When As37B39GeTe (P3) is calculated with hybrid DFT (HSE06), the density is 5.27 g/cm³ and the energy above competing phases is 51 meV/atom.
When LiLuSi (F-43m) is calculated with DFT (r2SCAN), the density is 6.26 g/cm³, the cohesive energy is 3.84 eV/atom and the states at Fermi level is 0.10 per eV per atom.
When AgBO4Zn2 (I-42m) is calculated with DFT (r2SCAN), the lattice thermal conductivity in its best direction at 300 K by the Boltzmann equation in r2SCAN is 7.25 W/(m K).
We ran r2SCAN+U on FeO8Pt2Sb (Imm2) and found that its bulk modulus is 235 GPa.
We ran r2SCAN+rVV10 on PbS2Sr (P4/mmm) and found that its density is 5.58 g/cm³, its energy above competing phases is -6 meV/atom and its cohesive energy is 4.39 eV/atom.
We ran DFT (r2SCAN) on Fe2O5Sr2 (Pbam) (temperature: 300) and found that its share of the heat-carrying phonons' scattering that is by four-phonon collisions at 300 K by the Boltzmann equation in r2SCAN is 6.5 % and its free path beyond which half of the heat is carried at 300 K by the Boltzmann equation in r2SCAN is 15.6 nm.
When PbPtSe (Pca2_1) is calculated with r2SCAN+rVV10, the density is 12.20 g/cm³, the energy above competing phases is 11 meV/atom, the cohesive energy is 4.42 eV/atom and the states at Fermi level is 0.10 per eV per atom.
We ran the bands' velocities (r2SCAN, with PBEsol's spin-orbit correction) on Au4Mg3Ta3W2 (P4/mmm) (spin-orbit: if heavy) and found that its plasma energy in r2SCAN, with any correction for spin-orbit coupling is 4.52 eV.
When AcP (Fm-3m) (temperature: 900, bands: hse06, carriers: electrons, doping: 19) is calculated with AMSET without the carriers' screening of phonons (r2SCAN's bands fitted to HSE06's, with spin-orbit coupling), the mobility of electrons at 900 K by AMSET is 42 cm²/(V s), the mobility of electrons at 900 K by AMSET along the second-best axis is 42 cm²/(V s), the share of polar phonons in the pure crystal's scattering of electrons at 900 K is 95 %, the rate at which polar phonons scatter electrons in the pure crystal at 900 K is 165.1 per ps, the mobility with 10¹⁹ electrons per cm³ at 900 K by AMSET is 41 cm²/(V s) and the conductivity with 10¹⁹ electrons per cm³ at 900 K by AMSET is 84 S/cm.
We ran Boltzmann equation in r2SCAN+U on BO3W (R-3c) (temperature: 300, grain: 20) (remark: without scattering by spins) and found that its mean lattice thermal conductivity at 300 K by the Boltzmann equation in r2SCAN+U is 35.22 W/(m K), its lattice thermal conductivity in its worst direction at 300 K by the Boltzmann equation in r2SCAN+U is 33.44 W/(m K), its ratio of the best direction's lattice thermal conductivity to the worst's at 300 K by the Boltzmann equation in r2SCAN+U is 1.08 and its mean lattice thermal conductivity in r2SCAN+U at 300 K in grains of 20 nm is 8.0 W/(m K).
When GaNO4 (Pca2_1) is calculated with r2SCAN+rVV10, the volume is 12 Å³/atom.
When B4Ir2Rh3Sr2 (F222) is calculated with DFT (r2SCAN), the bulk modulus is 181 GPa.